DFT results

- ZnIn$_2$TiO$_6$ [R3], -3% uniaxial strain along [0001]: r2SCANh calculated smallest valence-to-conduction band gap at the same k-point 4.015 eV
- ruthenium monoboride (RuB) [P$\bar{6}$m2], +1% biaxial strain in the (10-10) plane: SG4 atomic volume 10.0 A^3/atom